{"compound": "the gas-phase oxidative addition Ir(Me-amd)(CO)2 + SiH2Cl2 → Ir(Me-amd)(SiH2Cl)Cl(CO)2", "system": "Me-amd: N,N'-dimethylacetamidinate", "method": "transition-state theory with Eckart tunneling on PBE0-D3(BJ)//ωB97X-D3(BJ)", "remark": "the same calculation in ωB97M-V missed its lab check on rates; may be far slower at low pressure", "log10 of the high-pressure-limit rate constant (cm³ molecule⁻¹ s⁻¹) at 100 °C": -24.8, "log10 of the high-pressure-limit rate constant (cm³ molecule⁻¹ s⁻¹) at 200 °C": -22.9, "log10 of the high-pressure-limit rate constant (cm³ molecule⁻¹ s⁻¹) at 300 °C": -21.6, "log10 of the high-pressure-limit rate constant (cm³ molecule⁻¹ s⁻¹) at 400 °C": -20.7}
{"compound": "gas-phase protolysis Pt(CH3O)(CH3)2Cp + CH3OH → Pt(CH3O)2(CH3)Cp + CH4", "method": "transition-state theory with Eckart tunneling on r2SCAN-D4//ωB97X-D3(BJ)", "remark": "the same calculation in ωB97M-V missed its lab check on rates; part of the path wasn't followed, so the barrier may be higher", "log10 of the high-pressure-limit rate constant (cm³ molecule⁻¹ s⁻¹) at 100 °C": -32.5, "log10 of the high-pressure-limit rate constant (cm³ molecule⁻¹ s⁻¹) at 200 °C": -28.8, "log10 of the high-pressure-limit rate constant (cm³ molecule⁻¹ s⁻¹) at 300 °C": -26.3, "log10 of the high-pressure-limit rate constant (cm³ molecule⁻¹ s⁻¹) at 400 °C": -24.5}
{"compound": "gas-phase reaction Al(CH3)(OH)2 + H2O → Al(OH)3 + CH4", "method": "transition-state theory with Eckart tunneling on ωB97M-V//ωB97X-D3(BJ)", "remark": "this method missed its lab check on rates", "log10 of the high-pressure-limit rate constant (cm³ molecule⁻¹ s⁻¹) at 100 °C": -13.8, "log10 of the high-pressure-limit rate constant (cm³ molecule⁻¹ s⁻¹) at 200 °C": -13.7, "log10 of the high-pressure-limit rate constant (cm³ molecule⁻¹ s⁻¹) at 300 °C": -13.7, "log10 of the high-pressure-limit rate constant (cm³ molecule⁻¹ s⁻¹) at 400 °C": -13.6}
{"compound": "vapor-phase conversion of W(CH3)6 and BH3 into WH(CH3)5 and BH2CH3 by exchange of ligands", "method": "transition-state theory with Eckart tunneling on ωB97M-V//ωB97X-D3(BJ) (ωB97X-V for some structures)", "remark": "not checked against measurements; overstated, as the saddle lies below the reactants", "log10 of the high-pressure-limit rate constant (cm³ molecule⁻¹ s⁻¹) at 100 °C": -13.0, "log10 of the high-pressure-limit rate constant (cm³ molecule⁻¹ s⁻¹) at 200 °C": -13.0, "log10 of the high-pressure-limit rate constant (cm³ molecule⁻¹ s⁻¹) at 300 °C": -13.0, "log10 of the high-pressure-limit rate constant (cm³ molecule⁻¹ s⁻¹) at 400 °C": -12.9}
{"compound": "the gas-phase ligand exchange Ru(C2H5)Cp(CO)2 + GeH4 → RuHCp(CO)2 + GeH3CH2CH3", "method": "transition-state theory with Eckart tunneling on PBE0-D3(BJ)//ωB97X-D3(BJ)", "remark": "not checked against measurements; part of the path wasn't followed, so the barrier may be higher", "log10 of the high-pressure-limit rate constant (cm³ molecule⁻¹ s⁻¹) at 100 °C": -39.2, "log10 of the high-pressure-limit rate constant (cm³ molecule⁻¹ s⁻¹) at 200 °C": -33.7, "log10 of the high-pressure-limit rate constant (cm³ molecule⁻¹ s⁻¹) at 300 °C": -30.1, "log10 of the high-pressure-limit rate constant (cm³ molecule⁻¹ s⁻¹) at 400 °C": -27.6}
{"compound": "gas-phase insertion reaction of SiHCl with GeH4 giving GeH3SiH2Cl", "method": "transition-state theory with Eckart tunneling on PW6B95-D3(BJ)//ωB97X-D3(BJ)", "remark": "the same calculation in ωB97M-V missed its lab check on rates; a lower saddle may exist; may be far slower at low pressure", "log10 of the high-pressure-limit rate constant (cm³ molecule⁻¹ s⁻¹) at 100 °C": -13.4, "log10 of the high-pressure-limit rate constant (cm³ molecule⁻¹ s⁻¹) at 200 °C": -13.3, "log10 of the high-pressure-limit rate constant (cm³ molecule⁻¹ s⁻¹) at 300 °C": -13.1, "log10 of the high-pressure-limit rate constant (cm³ molecule⁻¹ s⁻¹) at 400 °C": -13.0}
{"compound": "the gas-phase protolysis Ir(EtCp)(CO)2 + HCOOH → Ir(HCOO)(CO)2 + EtCpH", "system": "EtCpH: 1-ethylcyclopentadiene", "method": "transition-state theory with Eckart tunneling on PW6B95-D3(BJ)//ωB97X-D3(BJ)", "remark": "the same calculation in ωB97M-V missed its lab check on rates; part of the path wasn't followed, so the barrier may be higher", "log10 of the high-pressure-limit rate constant (cm³ molecule⁻¹ s⁻¹) at 100 °C": -28.8, "log10 of the high-pressure-limit rate constant (cm³ molecule⁻¹ s⁻¹) at 200 °C": -26.0, "log10 of the high-pressure-limit rate constant (cm³ molecule⁻¹ s⁻¹) at 300 °C": -24.1, "log10 of the high-pressure-limit rate constant (cm³ molecule⁻¹ s⁻¹) at 400 °C": -22.8}
{"compound": "gas-phase oxidative addition of CH3OH to Ir(CH2CHCH2)(CO)2 to form IrH(CH2CHCH2)(CH3O)(CO)2", "method": "transition-state theory with Eckart tunneling on r2SCAN-D4//ωB97X-D3(BJ)", "remark": "the same calculation in ωB97M-V missed its lab check on rates; may be far slower at low pressure", "log10 of the high-pressure-limit rate constant (cm³ molecule⁻¹ s⁻¹) at 100 °C": -30.0, "log10 of the high-pressure-limit rate constant (cm³ molecule⁻¹ s⁻¹) at 200 °C": -26.9, "log10 of the high-pressure-limit rate constant (cm³ molecule⁻¹ s⁻¹) at 300 °C": -24.7, "log10 of the high-pressure-limit rate constant (cm³ molecule⁻¹ s⁻¹) at 400 °C": -23.2}
{"compound": "the gas-phase oxygen transfer Ir(hfac)(CO) + N2O → IrO(hfac)(CO) + N2", "system": "hfac: hexafluoroacetylacetonate", "method": "transition-state theory with Eckart tunneling on r2SCAN-D4//ωB97X-D3(BJ)", "remark": "the same calculation in ωB97M-V missed its lab check on rates; needs a change of spin, so may be far slower; overstated, as the saddle lies below the reactants; strong spin-orbit coupling is left out; a far lower saddle may exist", "log10 of the high-pressure-limit rate constant (cm³ molecule⁻¹ s⁻¹) for the singlet pathway at 100 °C": -10.3, "log10 of the high-pressure-limit rate constant (cm³ molecule⁻¹ s⁻¹) for the singlet pathway at 200 °C": -10.9, "log10 of the high-pressure-limit rate constant (cm³ molecule⁻¹ s⁻¹) for the singlet pathway at 300 °C": -11.3, "log10 of the high-pressure-limit rate constant (cm³ molecule⁻¹ s⁻¹) for the singlet pathway at 400 °C": -11.5}
{"compound": "gas-phase reaction GeCl4 + CH3C(O)OH → GeCl3OC(CH3)(O) + HCl", "method": "transition-state theory with Eckart tunneling on r2SCAN-D4//ωB97X-D3(BJ)", "remark": "the same calculation in ωB97M-V missed its lab check on rates", "log10 of the high-pressure-limit rate constant (cm³ molecule⁻¹ s⁻¹) at 100 °C": -21.2, "log10 of the high-pressure-limit rate constant (cm³ molecule⁻¹ s⁻¹) at 200 °C": -19.8, "log10 of the high-pressure-limit rate constant (cm³ molecule⁻¹ s⁻¹) at 300 °C": -18.9, "log10 of the high-pressure-limit rate constant (cm³ molecule⁻¹ s⁻¹) at 400 °C": -18.2}
{"compound": "gas-phase abstraction reaction between Rh(EtCp)(CO)2 and NH2 yielding Rh(cyclo[C(CH2CH2)CHCHCHCH])(CO)2 plus NH3", "method": "transition-state theory with Eckart tunneling on PW6B95-D3(BJ)//ωB97X-D3(BJ)", "remark": "not checked against measurements", "log10 of the high-pressure-limit rate constant (cm³ molecule⁻¹ s⁻¹) at 100 °C": -16.4, "log10 of the high-pressure-limit rate constant (cm³ molecule⁻¹ s⁻¹) at 200 °C": -15.9, "log10 of the high-pressure-limit rate constant (cm³ molecule⁻¹ s⁻¹) at 300 °C": -15.6, "log10 of the high-pressure-limit rate constant (cm³ molecule⁻¹ s⁻¹) at 400 °C": -15.2}
{"compound": "gas-phase reaction BCl2OH + H2O → BCl(OH)2 + HCl", "method": "transition-state theory with Eckart tunneling on PW6B95-D3(BJ)//ωB97X-D3(BJ)", "remark": "the same calculation in ωB97M-V missed its lab check on rates", "log10 of the high-pressure-limit rate constant (cm³ molecule⁻¹ s⁻¹) at 100 °C": -20.2, "log10 of the high-pressure-limit rate constant (cm³ molecule⁻¹ s⁻¹) at 200 °C": -18.8, "log10 of the high-pressure-limit rate constant (cm³ molecule⁻¹ s⁻¹) at 300 °C": -17.9, "log10 of the high-pressure-limit rate constant (cm³ molecule⁻¹ s⁻¹) at 400 °C": -17.2}
{"compound": "gas-phase oxidative addition Mo(EtCp)2 + CH3OH → MoH(CH3O)(EtCp)2", "method": "transition-state theory with Eckart tunneling on ωB97M-V//ωB97X-D3(BJ)", "remark": "this method missed its lab check on rates; needs a change of spin, so may be far slower; another path, which needs no crossing of spins, may set the rate; may be far slower at low pressure", "log10 of the high-pressure-limit rate constant (cm³ molecule⁻¹ s⁻¹) for the singlet pathway at 100 °C": -23.7, "log10 of the high-pressure-limit rate constant (cm³ molecule⁻¹ s⁻¹) for the singlet pathway at 200 °C": -22.1, "log10 of the high-pressure-limit rate constant (cm³ molecule⁻¹ s⁻¹) for the singlet pathway at 300 °C": -21.0, "log10 of the high-pressure-limit rate constant (cm³ molecule⁻¹ s⁻¹) for the singlet pathway at 400 °C": -20.2}
{"compound": "the gas-phase oxidative addition Rh(C2H4)2(acac) + PH3 → RhH(C2H4)2(acac)(PH2)", "system": "acac: acetylacetonate", "method": "transition-state theory with Eckart tunneling on PBE0-D3(BJ)//ωB97X-D3(BJ)", "remark": "the same calculation in ωB97M-V missed its lab check on rates; may be far slower at low pressure", "log10 of the high-pressure-limit rate constant (cm³ molecule⁻¹ s⁻¹) at 100 °C": -21.0, "log10 of the high-pressure-limit rate constant (cm³ molecule⁻¹ s⁻¹) at 200 °C": -19.4, "log10 of the high-pressure-limit rate constant (cm³ molecule⁻¹ s⁻¹) at 300 °C": -18.4, "log10 of the high-pressure-limit rate constant (cm³ molecule⁻¹ s⁻¹) at 400 °C": -17.6}
{"compound": "gas-phase ligand exchange Ni(acac)2 + Al(CH3)3 → Ni(acac)(CH3) + Al(acac)(CH3)2", "system": "acac: acetylacetonate", "method": "transition-state theory with Eckart tunneling on PW6B95-D3(BJ)//ωB97X-D3(BJ)", "remark": "not checked against measurements; a ground state's spin is unsure; overstated, as the saddle lies below the reactants", "log10 of the high-pressure-limit rate constant (cm³ molecule⁻¹ s⁻¹) at 100 °C": -10.2, "log10 of the high-pressure-limit rate constant (cm³ molecule⁻¹ s⁻¹) at 200 °C": -11.5, "log10 of the high-pressure-limit rate constant (cm³ molecule⁻¹ s⁻¹) at 300 °C": -12.3, "log10 of the high-pressure-limit rate constant (cm³ molecule⁻¹ s⁻¹) at 400 °C": -12.9}
{"compound": "vapor-phase conversion of IrCl3 and SiH(CH3)3 into IrHCl2 and SiCl(CH3)3 by exchange of ligands", "method": "transition-state theory with Eckart tunneling on ωB97M-V//ωB97X-D3(BJ)", "remark": "not checked against measurements; in ωB97M-V at 300 °C it's limited by collisions, so only an upper bound; overstated, as the saddle lies below the reactants; strong spin-orbit coupling is left out", "log10 of the high-pressure-limit rate constant (cm³ molecule⁻¹ s⁻¹) at 100 °C": -9.5, "log10 of the high-pressure-limit rate constant (cm³ molecule⁻¹ s⁻¹) at 200 °C": -9.5, "log10 of the high-pressure-limit rate constant (cm³ molecule⁻¹ s⁻¹) at 300 °C": -9.5, "log10 of the high-pressure-limit rate constant (cm³ molecule⁻¹ s⁻¹) at 400 °C": -9.4}
{"compound": "gas-phase abstraction Rh(C2H4)2(acac) + O → Rh(CH3C(O)CHC(CH2)O)(C2H4)2 + OH", "system": "acac: acetylacetonate", "method": "transition-state theory with Eckart tunneling on PW6B95-D3(BJ)//ωB97X-D3(BJ)", "remark": "not checked against measurements", "log10 of the high-pressure-limit rate constant (cm³ molecule⁻¹ s⁻¹) at 100 °C": -12.5, "log10 of the high-pressure-limit rate constant (cm³ molecule⁻¹ s⁻¹) at 200 °C": -12.4, "log10 of the high-pressure-limit rate constant (cm³ molecule⁻¹ s⁻¹) at 300 °C": -12.2, "log10 of the high-pressure-limit rate constant (cm³ molecule⁻¹ s⁻¹) at 400 °C": -12.1}
{"compound": "gas-phase reaction Mo(MeCp)(CO)(NO) + Si(CH3)(OSiH3)3 → Mo(Si(OSiH3)3)(MeCp)(CH3)(CO)(NO)", "system": "second reactant: a molecular model of a methyl; surface modeled: a low-k organosilicate", "method": "transition-state theory with Eckart tunneling on ωB97M-V//ωB97X-D3(BJ)", "remark": "not checked against measurements; part of the path wasn't followed, so the barrier may be higher; overstated, as the saddle lies below the reactants; the pair may be trapped as a complex", "log10 of the high-pressure-limit rate constant (cm³ molecule⁻¹ s⁻¹) at 100 °C": -16.2, "log10 of the high-pressure-limit rate constant (cm³ molecule⁻¹ s⁻¹) at 200 °C": -16.4, "log10 of the high-pressure-limit rate constant (cm³ molecule⁻¹ s⁻¹) at 300 °C": -16.5, "log10 of the high-pressure-limit rate constant (cm³ molecule⁻¹ s⁻¹) at 400 °C": -16.6}
{"compound": "gas-phase reaction MoCp2 + B(OH)(OSiH3)2 → MoH(OB(OSiH3)2)Cp2", "system": "second reactant: a molecular model of boron's hydroxyl; surface modeled: silica", "method": "transition-state theory with Eckart tunneling on PW6B95-D3(BJ)//ωB97X-D3(BJ)", "remark": "not checked against measurements; needs a change of spin, so may be far slower; another path, which needs no crossing of spins, may set the rate", "log10 of the high-pressure-limit rate constant (cm³ molecule⁻¹ s⁻¹) for the singlet pathway at 100 °C": -20.6, "log10 of the high-pressure-limit rate constant (cm³ molecule⁻¹ s⁻¹) for the singlet pathway at 200 °C": -19.7, "log10 of the high-pressure-limit rate constant (cm³ molecule⁻¹ s⁻¹) for the singlet pathway at 300 °C": -19.1, "log10 of the high-pressure-limit rate constant (cm³ molecule⁻¹ s⁻¹) for the singlet pathway at 400 °C": -18.7}
{"compound": "gas-phase abstraction Sc(acac)3 + OH → Sc(CH3C(O)CHC(CH2)O)(acac)2 + H2O", "system": "acac: acetylacetonate", "method": "transition-state theory with Eckart tunneling on ωB97M-V//ωB97X-D3(BJ)", "remark": "not checked against measurements; overstated, as the saddle lies below the reactants", "log10 of the high-pressure-limit rate constant (cm³ molecule⁻¹ s⁻¹) at 100 °C": -12.0, "log10 of the high-pressure-limit rate constant (cm³ molecule⁻¹ s⁻¹) at 200 °C": -12.3, "log10 of the high-pressure-limit rate constant (cm³ molecule⁻¹ s⁻¹) at 300 °C": -12.4, "log10 of the high-pressure-limit rate constant (cm³ molecule⁻¹ s⁻¹) at 400 °C": -12.5}
{"compound": "gas-phase protolysis Cu(P(CH3)3)Cp + N2H4 → Cu(P(CH3)3)(NH2NH) + CpH", "method": "transition-state theory with Eckart tunneling on PBE0-D3(BJ)//ωB97X-D3(BJ)", "remark": "the same calculation in ωB97M-V missed its lab check on rates", "log10 of the high-pressure-limit rate constant (cm³ molecule⁻¹ s⁻¹) at 100 °C": -26.6, "log10 of the high-pressure-limit rate constant (cm³ molecule⁻¹ s⁻¹) at 200 °C": -24.1, "log10 of the high-pressure-limit rate constant (cm³ molecule⁻¹ s⁻¹) at 300 °C": -22.4, "log10 of the high-pressure-limit rate constant (cm³ molecule⁻¹ s⁻¹) at 400 °C": -21.2}
{"compound": "gas-phase ligand exchange Rh(hfac)(CO)2 + BH3 → RhH(CO)2 + BH2OC(CF3)(CHC(CF3)(O))", "system": "hfac: hexafluoroacetylacetonate", "method": "transition-state theory with Eckart tunneling on ωB97M-V//ωB97X-D3(BJ)", "remark": "not checked against measurements; one step's saddle wasn't found in DFT; overstated, as the saddle lies below the reactants", "log10 of the high-pressure-limit rate constant (cm³ molecule⁻¹ s⁻¹) at 100 °C": -10.0, "log10 of the high-pressure-limit rate constant (cm³ molecule⁻¹ s⁻¹) at 200 °C": -10.7, "log10 of the high-pressure-limit rate constant (cm³ molecule⁻¹ s⁻¹) at 300 °C": -11.2, "log10 of the high-pressure-limit rate constant (cm³ molecule⁻¹ s⁻¹) at 400 °C": -11.5}
{"compound": "the gas-phase abstraction MoOCl3 + SiCl3 → MoOCl2 + SiCl4", "method": "transition-state theory with Eckart tunneling on PBE0-D3(BJ)//ωB97X-D3(BJ)", "remark": "not checked against measurements; overstated, as the saddle lies below the reactants", "log10 of the high-pressure-limit rate constant (cm³ molecule⁻¹ s⁻¹) at 100 °C": -9.9, "log10 of the high-pressure-limit rate constant (cm³ molecule⁻¹ s⁻¹) at 200 °C": -10.9, "log10 of the high-pressure-limit rate constant (cm³ molecule⁻¹ s⁻¹) at 300 °C": -11.8, "log10 of the high-pressure-limit rate constant (cm³ molecule⁻¹ s⁻¹) at 400 °C": -12.4}
{"compound": "vapor-phase conversion of SiH2I2 and Al(C2H5)3 into SiH2ICH2CH3 and Al(C2H5)2I by exchange of ligands", "method": "transition-state theory with Eckart tunneling on PBE0-D3(BJ)//ωB97X-D3(BJ)", "remark": "not checked against measurements", "log10 of the high-pressure-limit rate constant (cm³ molecule⁻¹ s⁻¹) at 100 °C": -22.1, "log10 of the high-pressure-limit rate constant (cm³ molecule⁻¹ s⁻¹) at 200 °C": -20.9, "log10 of the high-pressure-limit rate constant (cm³ molecule⁻¹ s⁻¹) at 300 °C": -20.0, "log10 of the high-pressure-limit rate constant (cm³ molecule⁻¹ s⁻¹) at 400 °C": -19.4}